Q: What does GGA-PBEsol give for TiTaNbRu3 [P4mm]?
A: The ΔEf is -0.42 eV per atom.

Q: What does GGA-PBEsol give for RuPdAs [P4/nmm]?
A: The ΔEf is -0.19 eV per atom.

Task: estimate the PET-MAD-S 1.6 (machine-learned potential) result for HfNbTi2C4 [Cmmm].
Answer: ΔEf -0.99 eV per atom

Q: What does mBEEF give for PtAu2In [I-4m2]?
A: The ΔEf is -0.22 eV per atom.

Task: estimate the r2SCAN+SOC result for V6MoRh [Cmmm].
Answer: ΔEf -0.23 eV per atom

Q: What does r²SCAN give for CsKSbH [P3m1]?
A: The ΔEf is -0.39 eV per atom.

Q: What does GGA-PBEsol give for Sr4Mg4Si3Ge [Pm]?
A: The ΔEf is -0.46 eV per atom.

Task: estimate the PET-MAD-S 1.6 (machine-learned potential) result for Ba2Sr2AsSbBr2 [P2/m].
Answer: ΔEf -1.86 eV per atom